Simulation summary

- Fe2NiPd3 (#12): EAM (force field) lowest zone-center optical phonon frequency (negative if imaginary) 95.30 cm^-1
- Fe2Pt2PdNi (Cm): EAM (force field) lowest zone-center optical phonon frequency (negative if imaginary) 73.20 cm^-1
- AlRh3Zn2 (#65): PET-OMAD-S (machine-learned potential) lowest zone-center optical phonon frequency (negative if imaginary) 85.87 cm^-1
- PtY5Zn4 (#123): PET-OMat-S (machine-learned potential) lowest zone-center optical phonon frequency (negative if imaginary) 43.83 cm^-1
- Pd2AsSe (P21/c): GGA-PBEsol lowest zone-center optical phonon frequency (negative if imaginary) 52.25 cm^-1
- Co3Cr (#139): GGA-PBEsol (remark: doubtful) lowest zone-center optical phonon frequency (negative if imaginary) 200.8 cm^-1
- CrF6Tl2 (#164): CHGNet 0.3.0 (machine-learned potential) lowest zone-center optical phonon frequency (negative if imaginary) 20.89 cm^-1
- CoFeSb2Ti2 (#122): PET-OMat-S (machine-learned potential) lowest zone-center optical phonon frequency (negative if imaginary) 93.84 cm^-1
- Al4AsGaP4 (#44): SevenNet-0 (machine-learned potential) lowest zone-center optical phonon frequency (negative if imaginary) 76.95 cm^-1
- Cl5Fr2OTa (#107): PET-MAD-S 1.6 (machine-learned potential) lowest zone-center optical phonon frequency (negative if imaginary) 14.05 cm^-1
- Pt8PdCu2 (C2/m): PET-OMAD-S (machine-learned potential) lowest zone-center optical phonon frequency (negative if imaginary) 76.57 cm^-1
- Cl6Rb2Ta (#225): PET-MAD-S 1.6 (machine-learned potential) lowest zone-center optical phonon frequency (negative if imaginary) 33.48 cm^-1
- Sc4Zr5 (#139): GGA-PBEsol lowest zone-center optical phonon frequency (negative if imaginary) 88.04 cm^-1
- SnHfSe3 (P21/m): rVV10 lowest zone-center optical phonon frequency (negative if imaginary) 38.72 cm^-1
- Pt2CuIn (I4/mmm): GGA-PBEsol lowest zone-center optical phonon frequency (negative if imaginary) 98.90 cm^-1
- Au2Cu4Pt3 (#12): PET-OMat-S (machine-learned potential) lowest zone-center optical phonon frequency (negative if imaginary) 57.25 cm^-1
- HfZrN2 (Pmmn): MACE-MPA-0 (machine-learned potential) lowest zone-center optical phonon frequency (negative if imaginary) 130.4 cm^-1
- Zr4PtSi (P4/mcc): GGA-PBEsol lowest zone-center optical phonon frequency (negative if imaginary) 90.97 cm^-1
- Zr2CuZn6 (P-3m1): GGA-PBEsol lowest zone-center optical phonon frequency (negative if imaginary) 89.10 cm^-1
- Ag3Cu2 (I4/mmm): MEAM (force field) lowest zone-center optical phonon frequency (negative if imaginary) 75.64 cm^-1
- AgAlCo (#107): MACE-MPA-0 (machine-learned potential) lowest zone-center optical phonon frequency (negative if imaginary) 105.4 cm^-1
- Zr3Zn2O (P4132): MACE-MPA-0 (machine-learned potential) lowest zone-center optical phonon frequency (negative if imaginary) 83.37 cm^-1
- F6PdRu (#148): SevenNet-l3i5 (machine-learned potential) lowest zone-center optical phonon frequency (negative if imaginary) 108.4 cm^-1
- half-Heusler AsHfRh: GAM lowest zone-center optical phonon frequency (negative if imaginary) 162.0 cm^-1
- RhNiCu2 (C2/m): GGA-PBEsol lowest zone-center optical phonon frequency (negative if imaginary) 119.0 cm^-1
- Zr2TiC2 (C2/m): PET-OMat-S (machine-learned potential) lowest zone-center optical phonon frequency (negative if imaginary) 167.4 cm^-1
- C7Ta6W (#12): SevenNet-0 (machine-learned potential) lowest zone-center optical phonon frequency (negative if imaginary) 63.83 cm^-1
- C3Cr2Hf2 (#12): r²SCAN lowest zone-center optical phonon frequency (negative if imaginary) 127.5 cm^-1
- Ge2HgS2 (#166): GGA-PBEsol lowest zone-center optical phonon frequency (negative if imaginary) 14.10 cm^-1
- Co3CuNi3 (#176): MACE-MPA-0 (machine-learned potential) lowest zone-center optical phonon frequency (negative if imaginary) 133.0 cm^-1
- Cd3HgS3Se (#8): MACE-MPA-0 (machine-learned potential) lowest zone-center optical phonon frequency (negative if imaginary) 27.20 cm^-1
- HfN4Nb2Zr (#156): GGA-PBEsol lowest zone-center optical phonon frequency (negative if imaginary) 101.0 cm^-1